| Crystal | Space group | Functional | First-stage gravimetric magnesium release capacity [%] |
|---|---|---|---|
| Mg$_{3}$NbRh$_{4}$ | Pmmm, #47 | DFT-r2SCAN | 5.6 |
| Mg$_{3}$HgTe$_{4}$ | I-42m, #121 | DFT-r2SCAN | 4.7 |
| MgRh$_{2}$Sb | Fm-3m, #225 | DFT-r2SCAN | 2.3 |
| Mg$_{4}$Pt$_{2}$Ag | I4/mmm, #139 | DFT-r2SCAN | 2.0 |